Simulation summary

- monoclinic ZrV3O9 (Cc): the RPA on the spins' coupling (on r2SCAN+U's orbitals) (remark: too small to rank the orders) lead of parallel spins by the RPA 0.0 meV per magnetic atom
- monoclinic Fe2Ti2O7 (C2/m): the RPA on the spins' coupling (on r2SCAN+U's orbitals) lead of parallel spins by the RPA -45 meV per magnetic atom
- monoclinic Li4FeSbO6 (C2): the RPA on the spins' coupling (on r2SCAN+U's orbitals) (remark: too small to rank the orders) lead of parallel spins by the RPA -2 meV per magnetic atom
- rhombohedral CaIrF6 (R-3): the RPA on the spins' coupling (on r2SCAN+U's orbitals) (remark: too small to rank the orders) lead of parallel spins by the RPA 0.0 meV per magnetic atom